DFT results

hybrid DFT (HSE06) predicts that nickel carbodiimide (NiCN2) (space group R-3m) (under biaxial strain of -1.5% in the (0001) plane) has a strain normal to the (0001) plane of 0.632 %.

DFT (r2SCAN) gives scandium monotelluride (ScTe) (space group P6_3/mmc) (under biaxial strain of +1.6% in the (0001) plane) a strain normal to the (0001) plane of -1.625 %.

DFT (r2SCAN) gives YNiAuZn (space group R3m) (+1.5% biaxial strain in the (0001) plane) a strain normal to the (0001) plane of -1.867 %.

r2SCAN+rVV10 gives 1T-silicon ditelluride (space group P-3m1) (under biaxial strain of -1.2% in the (0001) plane) a strain normal to the (0001) plane of 0.768 %.

DFT (r2SCAN) predicts that CdF6SrZn (space group P312) (under biaxial strain of +1% in the (0001) plane) has a strain normal to the (0001) plane of -1.633 %.

DFT (r2SCAN) gives Al2InP3 (space group P3m1) (under biaxial strain of +0.5% in the (0001) plane) a strain normal to the (0001) plane of -0.259 %.

r2SCAN+D3(BJ) predicts that AlGaSSe (space group P3m1) (under biaxial strain of -3% in the (0001) plane) has a strain normal to the (0001) plane of 1.842 %.

hybrid DFT (HSE06) gives Cd5SSe5Zn (space group R3) (under biaxial strain of +0.5% in the (0001) plane) a strain normal to the (0001) plane of -0.412 %.

DFT (r2SCAN) predicts that HfZr2 (space group P6/mmm) (under biaxial strain of -1% in the (0001) plane) has a strain normal to the (0001) plane of 0.392 %.

hybrid DFT (HSE06) predicts that Cd2S2Te3Zn3 (space group R3m) (under biaxial strain of +0.8% in the (0001) plane) has a strain normal to the (0001) plane of -0.523 %.

DFT (r2SCAN) predicts that Bi2CaMg2 (space group P-3m1) (under biaxial strain of -1.5% in the (0001) plane) has a strain normal to the (0001) plane of 0.859 %.

hybrid DFT (HSE06) gives LiNaS4Ta2 (space group P-3m1) (under biaxial strain of -1.5% in the (0001) plane) a strain normal to the (0001) plane of 0.818 %.

DFT (r2SCAN) predicts that Ge2Si (space group P-3m1) (under biaxial strain of -1.5% in the (0001) plane) has a strain normal to the (0001) plane of 0.548 %.

rVV10 predicts that S4Se2V2Zr (space group P-3m1) (under biaxial strain of -0.75% in the (0001) plane) has a strain normal to the (0001) plane of 0.548 %.

DFT (r2SCAN) gives BaP2S8Ti (space group P-3) (under biaxial strain of +4.5% in the (0001) plane) a strain normal to the (0001) plane of -2.628 %.

DFT (r2SCAN) predicts that AlInN4Sc2 (space group R3m) (under biaxial strain of +1.5% in the (0001) plane) has a strain normal to the (0001) plane of -0.625 %.